We ran optB88-vdW on Mn2RuAl3 (P4/mmm) and found that its magnetic moment is 0.75 μB per atom.
When Ti2FeIr2PdAl2 (P-4m2) is calculated with optB88-vdW, the magnetic moment is 0.07 μB per atom.
We ran HSE06 on TaMnS4 (P2/m) and found that its magnetic moment is 0.66 μB per atom.
We ran HISS on Fe3GaGe2 (Cmmm) and found that its magnetic moment is 1.30 μB per atom.